DFT results

Task: estimate the r2SCAN+U shifted to the HSE06 gap result for monoclinic AgFe(SO4)2 in No. 12.
Answer: calculated onset–gap separation (E_onset − E_gap) 0.00 eV, direct absorption onset at α = 10 μm⁻¹ 2.70 eV, linear absorption coefficient (direct transitions, 589 nm) 0.00 per μm and photovoltaic efficiency limit of a 0.5 μm film from direct optical transitions 10.0 %

Q: What does r2SCAN+U give for monoclinic K4AcPu3O12 in No. 12?
A: The magnetic moment is 0.3 μB per atom.